Simulation summary

crystal & case & functional & remark & result \\
\hline
Cd grain boundary diffusion along the Σ9 (221)[1-10] symmetric tilt boundary in fcc Cu & - & RPBE & the same calculation in r2SCAN missed its lab check & activation energy including any defect formation (along [1-10]) 0.70 eV; activation energy including any defect formation (along [11-4]) 1.13 eV \\
clean Ru(0001) & reaction [C5H7O2]* + RuCpEt(CO)2 → [C5H7O2]Ru(C5H5)Et(CO)* + CO (RuCpEt(CO)2 = dicarbonyl(cyclopentadienyl)(ethyl)ruthenium) at a full inhibitor layer of acetylacetone (enol) (bound by Hacac → C5H7O2* + ½ H2; 2.5 per nm²), less one molecule per cell,, 1.57 nm² of surface per supercell & rev-vdW-DF2//r2SCAN+rVV10 & not checked against measurements & reaction energy (from the separated reactants to the separated products) 0.96 eV \\
amorphous indium-gallium oxide (3:1 In:Ga) & In atom (bonded to 5 O and 1 H; to 5 O without the defect; 2.04 Å from the defect) at interstitial H (charge -1; as H on metal; nearest metals In at 1.9 Å, In at 2.0 Å, Ga at 2.8 Å, Ga at 3.2 Å and In at 3.4 Å) & DFT (r2SCAN) & not checked against measurements; a learned potential made the glass; usually not the lowest form at this charge; without the cell's charged background, about 0.2 eV higher per unit of positive charge; with the core hole its sign may differ & initial-state In 1s binding-energy shift (relative to its element's mean in the defect-free film) -0.06 eV; initial-state In 1s binding-energy shift (relative to the same atom without the defect) -0.12 eV \\
ZrO$_{2}$, polar orthorhombic phase (Pca21) & (111) film, biaxial in-plane strain of -2% & r2SCAN+rVV10 & - & density 6.180 g/cm³; effective polar phonon frequency 320 cm-1 \\